Calculated properties

Cu at the Mo(110)/β-Si₃N₄(0001) coincidence interface, most energetically favourable site, 1 impurity atom per 1.05 nm², cell matching 15:2, misorientation 19.5°, strain on Si₃N₄ 3.6%/1.5%
functional: DFT-r2SCAN
remark: an idealized interface, with no sites tried inside the Si3N4
distance between the copper solute and its closest silicon neighbor: 2.31 Å
distance between the copper solute and its closest molybdenum neighbor: 2.60 Å
distance between the copper solute and its closest nitrogen neighbor: 3.15 Å
Bader charge of the Cu solute: -0.53 e
μ_Hirshfeld(Cu solute): 0.00 μ_B
atomic volume of the Cu solute (Voronoi): 15.2 Å3

GeCl₄ over Ir(111) partly covered by a (2×2) O adlayer of one-quarter monolayer in fcc threefold hollows, coverage 0.98 per nm², reacted: split into GeCl (on Ir) and 3 × Cl (on Ir), 3 Ge-Cl bonds opened
functional: r2SCAN+rVV10
remark: not checked against measurements; other products may be lower
reactive adsorption energy from the gas (negative if exothermic): -2.56 eV